With r²SCAN, we obtain for SnIn6Au2(10-10) surface (P-3m1) (12.1 Å thick layer) a mean distance to the nearest neighbour of 2.833 Å, a distance between the film's outermost nuclei of 10.80 Å and a shortest distance between two atoms of 2.705 Å.
Calculations on VZrS4(010) surface (Pc) (6.0 Å thick layer) with r²SCAN yield a mean distance to the nearest neighbour of 2.292 Å, a distance between the film's outermost nuclei of 5.429 Å and a shortest distance between two atoms of 2.107 Å.